Calculated properties

- Ba₃ZnPtO₆ in No. 167, Zn_{Ba}, in the growth that favours it most: r2SCAN with HSE06 band edges (remark: further charges may be stable) formation energy at the VBM for charge state +1 1.17 eV, formation energy at the VBM for charge state 0 1.71 eV
- Ba₃Gd₄O₉ (10-11) in No. 155, top layer O, then BaO: DFT (r2SCAN) E − E_VBM of occupied surface states 0.22 eV, empty surface state depth below EC 0.45 eV, scalar surface stress ½ Tr f (positive if tensile) 0.5 N/m
- zinc-blende AlAs, interstitial Cr (Crᵢ) diffusion, singly positive, unpaired electrons: 5: DFT (r2SCAN) energy barrier for three-dimensional migration 0.73 eV
- In₀.₅Ti₁.₅O₃ in No. 167, random solid solution: r2SCAN+U cell volume per atom 11.3 Å³/atom
- BaV₂TeO₈ in No. 14, vanadium-on-Te antisite: r2SCAN with HSE06 band edges number of singly occupied orbitals in the +1 charge state 0.00, number of singly occupied orbitals in the 0 charge state 1, number of singly occupied orbitals in the -1 charge state 2
- MgZnSn₂As₄ in No. 82, self-localized electron: r2SCAN+rVV10 (remark: no self-trapped carrier was found) energy gain upon self-trapping 0.00 eV
- BaYCuTe₂Se in No. 63, Vac_{Ba}, in the growth that favours it most: r2SCAN+rVV10 with HSE06 band edges formation energy at the VBM for charge state 0 1.98 eV, formation energy at the VBM for charge state -1 2.01 eV, formation energy at the VBM for charge state -2 2.13 eV
- SrCa(O2)2 in C2/m, (001) surface, ending in O over Ca, from the bulk band edges: DFT (r2SCAN) EA 1.32 eV
- BiInS₃ in No. 62, N_{S}, site 4c at 0.31 0.25 0.71, in the growth that favours it most: r2SCAN+rVV10 with HSE06 band edges formation energy with the Fermi level at midgap 2.79 eV
- Ca₃Cu₂O₄Br₂ (001) in No. 139, top layer Br, then Ca, from the bulk band edges: hybrid DFT (HSE06) EA 4.35 eV
- HfZr2Si2 in P4/mbm, (110) surface, ending in half a plane of Hf over Zr: DFT (r2SCAN) outward displacement of the outermost Hf atoms relative to the slab centre -0.15 Å
- YAu₃ (100) in No. 59, top layer YAu₃, then YAu₃: DFT (r2SCAN) scalar surface stress ½ Tr f (positive if tensile) 2.2 N/m